Computed values

| compound | space group | method | colour CIELAB (L*) | colour CIELAB (a*) | colour CIELAB (b*) | colour CIELAB (C*) |
|---|---|---|---|---|---|---|
| ScTi₅ | P6̄2m | r²SCAN | 82 | -2 | 2 | 2 |